First-principles data

Ga-doped polar orthorhombic ZrO2 (Pca2₁) with Ga on 6.25% of cation sites and charge-compensating vacancies on 1.56% of O sites (coherent with the (001) plane of the polar phase at 0% biaxial strain, in its own most stable orientation, one SQS supercell (Zr30Ga2O63)) was studied in LDA (remark: not checked against measurements), where its minimum pseudocubic lattice parameter equals 5.007 Å, its intermediate pseudocubic lattice parameter equals 5.028 Å and its long-axis lattice parameter of the pseudocubic cell equals 5.197 Å. Within r²SCAN+rVV10, antipolar orthorhombic (Pbca) HfO2 with Sr on 3.12% of the cation sites and Nb on 6.25% of the cation sites (stress-free, one quasi-random Hf29Nb2SrO64 cell) (remark: not checked against measurements) is found to have a minimum pseudocubic lattice parameter of 5.000 Å, an intermediate pseudocubic lattice parameter of 5.059 Å and a long-axis lattice parameter of the pseudocubic cell of 5.227 Å. m-phase Hf0.5Zr0.5O2 (P21/c) containing aluminum at 12.5% and molybdenum at 6.25% of all cations (0 GPa, Hf13Zr13Al4Mo2O64 quasirandom supercell, single configuration) was studied in r2SCAN (remark: not checked against measurements), where its minimum pseudocubic lattice parameter equals 5.085 Å, its intermediate pseudocubic lattice parameter equals 5.100 Å and its long-axis lattice parameter of the pseudocubic cell equals 5.338 Å. Within LDA, non-polar orthorhombic HfO2 (space group Pbcn) co-doped with 6.25 cat.% Al and 3.12 cat.% W (0 GPa, Hf29Al2WO64 quasirandom supercell, single configuration) (remark: not checked against measurements) is found to have a minimum pseudocubic lattice parameter of 4.854 Å, an intermediate pseudocubic lattice parameter of 5.106 Å and a long-axis lattice parameter of the pseudocubic cell of 5.591 Å. Within r²SCAN+rVV10, antipolar o-HfO2 (Pbca) containing 3.12% La and 3.12% Y on a cation basis plus compensating V_O on 1.56% of the O sublattice (0 GPa, Hf30LaYO63 quasirandom supercell, single configuration) (remark: not checked against measurements) is found to have a minimum pseudocubic lattice parameter of 5.009 Å, an intermediate pseudocubic lattice parameter of 5.082 Å and a long-axis lattice parameter of the pseudocubic cell of 5.241 Å. Within r2SCAN, polar orthorhombic (Pca21) HfO2 with Sn on 6.25% of the cation sites (clamped to the polar phase's (111) plane at -2% biaxial strain, in its own lowest orientation, one quasi-random Hf30Sn2O64 cell) (remark: not checked against measurements) is found to have a minimum pseudocubic lattice parameter of 4.999 Å, an intermediate pseudocubic lattice parameter of 5.018 Å and a long-axis lattice parameter of the pseudocubic cell of 5.205 Å. Sr-doped polar orthorhombic Hf0.5Zr0.5O2 (Pca2₁) with Sr on 3.12% of cation sites and charge-compensating vacancies on 1.56% of O sites (coherent with the (001) plane of the polar phase at -2% biaxial strain, in its own most stable orientation, one SQS supercell (Zr16Hf15SrO63)) was studied in PBEsol (remark: not checked against measurements), where its minimum pseudocubic lattice parameter equals 4.939 Å, its intermediate pseudocubic lattice parameter equals 5.148 Å and its long-axis lattice parameter of the pseudocubic cell equals 5.274 Å. Within r²SCAN+rVV10, tetragonal (P42/nmc) Hf0.5Zr0.5O2 with Y on 12.5% of the cation sites and F on 6.25% of the anion sites (stress-free, one quasi-random Hf14Zr14Y4O60F4 cell) (remark: not checked against measurements) is found to have a minimum pseudocubic lattice parameter of 5.105 Å, an intermediate pseudocubic lattice parameter of 5.108 Å and a long-axis lattice parameter of the pseudocubic cell of 5.222 Å. Within r2SCAN, Er:HfO2 in the antipolar Pbca phase, 6.25 cation% Er, with compensating V_O on 1.56% of O sites (coherent with the (001) plane of the polar phase at 0% biaxial strain, in its own most stable orientation, one SQS supercell (Hf30Er2O63)) (remark: not checked against measurements) is found to have a minimum pseudocubic lattice parameter of 5.044 Å, an intermediate pseudocubic lattice parameter of 5.075 Å and a long-axis lattice parameter of the pseudocubic cell of 5.260 Å. Within r²SCAN+rVV10, antipolar orthorhombic Pbca ZrO2 (film constrained in plane to the (011) net of the polar phase, biaxially strained by -1%, in its own energetically favored orientation) (remark: not checked against measurements) is found to have a minimum pseudocubic lattice parameter of 5.036 Å, an intermediate pseudocubic lattice parameter of 5.079 Å and a long-axis lattice parameter of the pseudocubic cell of 5.218 Å. Within PBEsol, ZrO2 in the tetragonal P42/nmc structure with Ca replacing 6.25% of the cations, charge-balanced by vacancies on 3.12% of the O sites (coherent with the (111) plane of the polar phase at 0% biaxial strain, in its own most stable orientation, one SQS supercell (Zr30Ca2O62)) (remark: not checked against measurements) is found to have a minimum pseudocubic lattice parameter of 5.107 Å, an intermediate pseudocubic lattice parameter of 5.109 Å and a long-axis lattice parameter of the pseudocubic cell of 5.140 Å. P21/c monoclinic HfO2 with cation-site La (6.25%) and anion-site H (3.12%) (0 GPa, Hf30La2O62H2 quasirandom supercell, single configuration) was studied in LDA (remark: not checked against measurements), where its minimum pseudocubic lattice parameter equals 5.080 Å, its intermediate pseudocubic lattice parameter equals 5.171 Å and its long-axis lattice parameter of the pseudocubic cell equals 5.224 Å. Within r2SCAN, La-doped polar orthorhombic HfO2 (Pca2₁) with La on 6.25% of cation sites and charge-compensating vacancies on 1.56% of O sites (coherent with the (111) plane of the polar phase at +1% biaxial strain, in its own most stable orientation, one SQS supercell (Hf30La2O63)) (remark: not checked against measurements) is found to have a minimum pseudocubic lattice parameter of 5.079 Å, an intermediate pseudocubic lattice parameter of 5.125 Å and a long-axis lattice parameter of the pseudocubic cell of 5.302 Å. non-polar orthorhombic Hf0.5Zr0.5O2 (space group Pbcn) co-doped with 3.12 cat.% Zn and 3.12 cat.% W (0 GPa, Hf15Zr15ZnWO64 quasirandom supercell, single configuration) was studied in r2SCAN (remark: not checked against measurements), where its minimum pseudocubic lattice parameter equals 4.934 Å, its intermediate pseudocubic lattice parameter equals 5.219 Å and its long-axis lattice parameter of the pseudocubic cell equals 5.728 Å. Al,Mo co-doped antipolar orthorhombic Pbca HfO2 with 12.5% Al and 6.25% Mo on the cation sites (0 GPa, Hf26Al4Mo2O64 quasirandom supercell, single configuration) was studied in r2SCAN (remark: not checked against measurements), where its minimum pseudocubic lattice parameter equals 4.967 Å, its intermediate pseudocubic lattice parameter equals 5.021 Å and its long-axis lattice parameter of the pseudocubic cell equals 5.184 Å. Within r2SCAN, Sc-doped polar orthorhombic HfO2 (Pca2₁) with Sc on 6.25% of cation sites and charge-compensating vacancies on 1.56% of O sites (coherent with the (111) plane of the polar phase at +2% biaxial strain, in its own most stable orientation, one SQS supercell (Hf30Sc2O63)) (remark: not checked against measurements) is found to have a minimum pseudocubic lattice parameter of 5.068 Å, an intermediate pseudocubic lattice parameter of 5.107 Å and a long-axis lattice parameter of the pseudocubic cell of 5.286 Å. tetragonal (P42/nmc) ZrO2 with Ba on 3.12% of the cation sites and W on 3.12% of the cation sites (stress-free, one quasi-random Zr30BaWO64 cell) was studied in r2SCAN (remark: not checked against measurements), where its minimum pseudocubic lattice parameter equals 5.117 Å, its intermediate pseudocubic lattice parameter equals 5.124 Å and its long-axis lattice parameter of the pseudocubic cell equals 5.301 Å. Within LDA, Al:Hf0.5Zr0.5O2 in the antipolar Pbca phase, 6.25 cation% Al, with compensating V_O on 1.56% of O sites (coherent with the (001) plane of the polar phase at +1% biaxial strain, in its own most stable orientation, one SQS supercell (Hf15Zr15Al2O63)) (remark: not checked against measurements) is found to have a minimum pseudocubic lattice parameter of 4.917 Å, an intermediate pseudocubic lattice parameter of 5.027 Å and a long-axis lattice parameter of the pseudocubic cell of 5.230 Å. Within r²SCAN+rVV10, In-doped polar orthorhombic ZrO2 (Pca2₁) with In on 6.25% of cation sites and charge-compensating vacancies on 1.56% of O sites (coherent with the (001) plane of the polar phase at -2% biaxial strain, in its own most stable orientation, one SQS supercell (Zr30In2O63)) (remark: not checked against measurements) is found to have a minimum pseudocubic lattice parameter of 4.968 Å, an intermediate pseudocubic lattice parameter of 5.164 Å and a long-axis lattice parameter of the pseudocubic cell of 5.293 Å. Within LDA, Sr:Hf0.5Zr0.5O2 in the antipolar Pbca phase, 6.25 cation% Sr, with compensating V_O on 3.12% of O sites (coherent with the (001) plane of the polar phase at 0% biaxial strain, in its own most stable orientation, one SQS supercell (Hf15Zr15Sr2O62)) (remark: not checked against measurements) is found to have a minimum pseudocubic lattice parameter of 5.002 Å, an intermediate pseudocubic lattice parameter of 5.052 Å and a long-axis lattice parameter of the pseudocubic cell of 5.219 Å. Within LDA, Sc-doped polar orthorhombic ZrO2 (Pca2₁) with Sc on 12.5% of cation sites and charge-compensating vacancies on 3.12% of O sites (coherent with the (111) plane of the polar phase at 0% biaxial strain, in its own most stable orientation, one SQS supercell (Zr28Sc4O62)) (remark: not checked against measurements; the best-oriented polar phase is strongly distorted) is found to have a minimum pseudocubic lattice parameter of 5.025 Å, an intermediate pseudocubic lattice parameter of 5.051 Å and a long-axis lattice parameter of the pseudocubic cell of 5.155 Å. Within r²SCAN+rVV10, ZrO2, orthorhombic Pbca, antipolar, V_O site fraction 3.12%, uncompensated (pseudomorphic to the polar phase's (111) plane biaxially strained by +2%, adopting its own minimum-energy orientation, Zr32O62 cell) (remark: not checked against measurements) is found to have a minimum pseudocubic lattice parameter of 5.088 Å, an intermediate pseudocubic lattice parameter of 5.104 Å and a long-axis lattice parameter of the pseudocubic cell of 5.307 Å. Within LDA, m-ZrO2 (P21/c) with 1.56% S on the anion sublattice (σ = 0, Zr32O63S supercell) (remark: not checked against measurements) is found to have a minimum pseudocubic lattice parameter of 5.087 Å, an intermediate pseudocubic lattice parameter of 5.207 Å and a long-axis lattice parameter of the pseudocubic cell of 5.217 Å. Within r2SCAN, Hf0.25Zr0.75O2 in the tetragonal P42/nmc structure with Al replacing 6.25% of the cations, charge-balanced by vacancies on 1.56% of the O sites (0 GPa, Zr23Hf7Al2O63 quasirandom supercell, single configuration) (remark: not checked against measurements) is found to have a minimum pseudocubic lattice parameter of 5.069 Å, an intermediate pseudocubic lattice parameter of 5.070 Å and a long-axis lattice parameter of the pseudocubic cell of 5.216 Å. Within PBEsol, tetragonal (P42/nmc) ZrO2 with Gd on 12.5% of the cation sites and compensating vacancies on 3.12% of the O sites (clamped to the polar phase's (001) plane at +2% biaxial strain, in its own lowest orientation, one quasi-random Zr28Gd4O62 cell) (remark: not checked against measurements; the tetragonal cell is distorted, and is tetragonal only on average) is found to have a minimum pseudocubic lattice parameter of 5.174 Å, an intermediate pseudocubic lattice parameter of 5.201 Å and a long-axis lattice parameter of the pseudocubic cell of 5.384 Å. Within PBEsol, Ga-doped polar orthorhombic Hf0.5Zr0.5O2 (Pca2₁) with Ga on 12.5% of cation sites and charge-compensating vacancies on 3.12% of O sites (coherent with the (001) plane of the polar phase at -2% biaxial strain, in its own most stable orientation, one SQS supercell (Hf14Zr14Ga4O62)) (remark: not checked against measurements) is found to have a minimum pseudocubic lattice parameter of 4.913 Å, an intermediate pseudocubic lattice parameter of 5.139 Å and a long-axis lattice parameter of the pseudocubic cell of 5.264 Å. Within r²SCAN+rVV10, Hf0.5Zr0.5O2 (Pca2₁) doped with Ti at 12.5% of the cation sublattice (coherent with the (001) plane of the polar phase at 0% biaxial strain, in its own most stable orientation, one SQS supercell (Hf14Zr14Ti4O64)) (remark: not checked against measurements) is found to have a minimum pseudocubic lattice parameter of 4.996 Å, an intermediate pseudocubic lattice parameter of 5.037 Å and a long-axis lattice parameter of the pseudocubic cell of 5.236 Å. Within LDA, HfO2 (Pca2₁) doped with Ti at 6.25% of the cation sublattice (coherent with the (001) plane of the polar phase at +2% biaxial strain, in its own most stable orientation, one SQS supercell (Hf30Ti2O64)) (remark: not checked against measurements) is found to have a minimum pseudocubic lattice parameter of 4.899 Å, an intermediate pseudocubic lattice parameter of 5.057 Å and a long-axis lattice parameter of the pseudocubic cell of 5.273 Å. Within r²SCAN+rVV10, non-polar orthorhombic (Pbcn) HfO2 with N on 3.12% of the anion sites and H on 3.12% of the anion sites (σ = 0, Hf32O60N2H2 supercell) (remark: not checked against measurements) is found to have a minimum pseudocubic lattice parameter of 4.914 Å, an intermediate pseudocubic lattice parameter of 5.205 Å and a long-axis lattice parameter of the pseudocubic cell of 5.704 Å. antipolar orthorhombic (Pbca) Hf0.75Zr0.25O2 with Gd on 6.25% of the cation sites and compensating vacancies on 1.56% of the O sites (stress-free, one quasi-random Hf23Zr7Gd2O63 cell) was studied in r2SCAN (remark: not checked against measurements), where its minimum pseudocubic lattice parameter equals 5.051 Å, its intermediate pseudocubic lattice parameter equals 5.098 Å and its long-axis lattice parameter of the pseudocubic cell equals 5.259 Å. La:HfO2 in the antipolar Pbca phase, 12.5 cation% La, with compensating V_O on 3.12% of O sites (coherent with the (111) plane of the polar phase at -2% biaxial strain, in its own most stable orientation, one SQS supercell (Hf28La4O62)) was studied in r²SCAN+rVV10 (remark: not checked against measurements), where its minimum pseudocubic lattice parameter equals 5.016 Å, its intermediate pseudocubic lattice parameter equals 5.125 Å and its long-axis lattice parameter of the pseudocubic cell equals 5.245 Å. monoclinic (P21/c) Hf0.25Zr0.75O2 with Ga on 12.5% of the cation sites and compensating vacancies on 3.12% of the O sites (stress-free, one quasi-random Zr21Hf7Ga4O62 cell) was studied in HSE06 (remark: not checked against measurements), where its minimum pseudocubic lattice parameter equals 5.122 Å, its intermediate pseudocubic lattice parameter equals 5.151 Å and its long-axis lattice parameter of the pseudocubic cell equals 5.307 Å.